We ran r²SCAN ΔSCF on r²SCAN+rVV10 geometries on a surface Al atom (bonded to 4 O, and to Cl of the adsorbate; 1.0 Å below the adsorbate-free surface's top heavy atom) beside reacted BCl3 (split into BCl2 (on Al and O) and Cl (on Al)) on pristine surface of amorphous Al2O3 (surface concentration Γ = 0.90 nm⁻²) (remark: its lab check passed, but had no case like this; one small patch, and a learned potential made the glass; its calibration, in a metal, may not carry over; other products may be lower) and found that its core-level Al 2p3/2 binding energy (from the vacuum level of the adsorbate-free surface, calibrated to one measured line) is 80.61 eV.